Calculated properties

DFT (r2SCAN) predicts that Be migration by the interstitial mechanism in θ-Al2O3 (C2/m) (path: the lowest for long-range travel along one line, charge +2) (remark: a rival form or path lies close; it may have changed its form; not checked against measurements) has a hopping barrier for (001) biaxial strain of -2% of 0.458 eV.